Calculated properties

formula; symmetry; case; functional; remark; result
ScCu4Ga3O8; P2/m, No. 10; Cd dopant on a Ga site (Cd_Ga) (site 3 of 3), 1 in 6; GGA-PBEsol; -; "total magnetic moment per cell 1 μB; highest spin magnetic moment among all atomic sites 0.098 μB"
Au3Sb2; P2_1/c, No. 14; Cd dopant on an Au site (Cd_Au) (6-fold site), 1 in 18; rev-vdW-DF2; -; D(E) averaged from about 0.4 eV below to about 0.4 eV above EF 0.338 states/eV per atom
WAl4; Cm, No. 8; In dopant on a W site (In_W) (11-fold site), 1 in 9; GGA-PBEsol; -; D(E) averaged from about 0.4 eV below to about 0.4 eV above EF 0.272 states/eV per atom
Ca4Pd3AuAl4Ge4; R3m; -; PET-MAD-S 1.6 (machine-learned potential); -; K0 68 GPa
O1-nickel(IV) oxide; P-3m1, No. 164; Ge dopant on an O site (Ge_O), 1 in 18; r2SCAN50; -; "calculated widest DOS gap near the Fermi level EF 4.484 eV; calculated HOMO-LUMO energy gap ΔEHL 4.484 eV"
(0 1 0)-oriented germanium disulphide surface; Fdd2, No. 43; 15.0 Å film; r²SCAN; -; calculated lowest direct band-gap energy E_dir 1.991 eV
(1 1 0)-oriented TlCuZrSe3 surface; Cmcm, No. 63; 11.0 Å film; HISS+SOC; -; calculated lowest direct band-gap energy E_dir 1.866 eV
(0 1 0)-oriented Cd2ZnTe3 surface; Cc, No. 9; 13.5 Å film; WC; -; conduction band minimum below the vacuum level 3.9 eV
WV2O6; P42/mnm; -; PBEsol+DMFT; -; "maximum PM-phase persistent d-shell moment 1.907 μB; maximum instantaneous local moment of a d shell 2.151 μB"
FeTa2S6; C2/m, No. 12; nanosheet, 1 layer; r²SCAN; -; "D(E) averaged from about 0.2 eV below to about 0.2 eV above EF 0.158 states/eV per atom; spin polarization around the Fermi energy -13.96 %; highest spin magnetic moment among all atomic sites 2.498 μB"
NbW4Mo; P3m1; neutral W vacancy (next to 8 W), 36-atom cell; HSE; -; D(E) averaged from about 0.4 eV below to about 0.4 eV above EF 0.402 states/eV per atom
TiRuRhZn; -; (110) film, about 8 Å thick, with Ni for the outermost Rh; optB86b-vdW; doubtful; D(E) averaged from about 0.2 eV below to about 0.2 eV above EF 0.655 states/eV per atom
FeTaNbO6; Cm, No. 8; -; GGA-PBEsol; -; magnetic moment per atom 0.4 Bohr magnetons per atom
Rb2NaInI4; P2/m; S substituting for I (next to 2 In, 1 Na and 3 Rb), 1 in 16; GGA-PBEsol; -; "total magnetic moment per cell 1 μB; highest spin magnetic moment among all atomic sites 0.193 μB"
K3Cu3P2; R-3m; -; GGA-PBEsol; -; "calculated widest DOS gap near the Fermi level EF 1.212 eV; calculated HOMO-LUMO energy gap ΔEHL 1.212 eV"
Ga5N2P2As; Imm2, No. 44; -; GGA-PBEsol; -; "vt (polycrystal) 3.404 km s⁻¹; θD^el 442.4 K"
YbNiC2; Amm2, No. 38; -; r²SCAN; -; average volume per atom 12 Å3/atom
ordered Zr0.75Ti0.25Rh; P4/mmm, No. 123; -; PET-OMAD-S (machine-learned potential); -; wavenumber of the lowest-lying optical phonon at the Brillouin zone centre (negative if imaginary) 44.60 cm^-1
TiSb2P2; Amm2; -; r²SCAN; -; enthalpy of formation -0.2 eV per atom
(10-10)-oriented ordered Zr0.5Ti0.5N surface; P-3m1, No. 164; 9.0 Å film; r²SCAN; -; "average nearest-neighbor distance 2.065 Å; vertical distance between the film's topmost and bottommost nuclei 8.133 Å; shortest interatomic distance 1.911 Å"
Ga2Al5N7; C2/m, No. 12; -; PET-MAD-S 1.6+D3(BJ) (machine-learned potential); -; wavenumber of the lowest-lying optical phonon at the Brillouin zone centre (negative if imaginary) 194.0 cm^-1
(10-11)-oriented V7Co6 surface; R-3m, No. 166; 8.0 Å film; HSE; -; D(E) averaged from about 0.2 eV below to about 0.2 eV above EF 0.808 states/eV per atom
FeNi4Al; C2/m, No. 12; -; GGA-PBEsol; -; K0 200 GPa
ordered Cd0.25Hg0.75Te; P-4m2, No. 115; neutral Te vacancy (V_Te) (next to 2 Cd and 2 Hg), 32-atom cell; HSE; -; "calculated widest DOS gap near the Fermi level EF 0.881 eV; calculated HOMO-LUMO energy gap ΔEHL 0.881 eV"
TaMo2SnS8; P-6m2, No. 187; neutral Mo vacancy (V_Mo), 36-atom cell; r2SCAN+rVV10; -; D(E) averaged from about 0.4 eV below to about 0.4 eV above EF 0.243 states/eV per atom
Mg3HfTi2N6; C2/m, No. 12; Si dopant on a N site (Si_N) (site 2 of 2), 1 in 18; GGA-PBEsol; doubtful; substitutional energy 7.0 eV
Mn8N; Fm-3m, No. 225; -; GGA-PBEsol; doubtful; "a-axis length 7.134 Å; ρ_calc 8.297 g/cm^3; average nearest-neighbor distance 2.012 Å; shortest interatomic distance 1.866 Å"
Cd5HgSe4Te2; P3m1, No. 156; neutral Te vacancy (V_Te) (next to 4 Cd), 36-atom cell, from the pure elements; GGA-PBEsol; -; formation energy E_f 2.3 eV
(11-20)-oriented CdInSbS surface; R3m, No. 160; 11.0 Å film; GGA-PBEsol; -; VBM depth below vacuum 4.9 eV
V2SnPt2Se10; Cm; sheet, 1 layer; r2SCAN+D3(BJ); -; work function Φ 5.7 eV
YRu2Zn2C; P4/mmm; neutral Y vacancy, 24-atom cell; r2SCAN+D3(BJ)-ATM+SOC; -; D(E) averaged from about 0.4 eV below to about 0.4 eV above EF 0.478 states/eV per atom
InGa2Al5P8; Pm; neutral P vacancy (site 6 of 8), 32-atom cell, from the pure elements; GGA-PBEsol; -; formation energy E_f 4.1 eV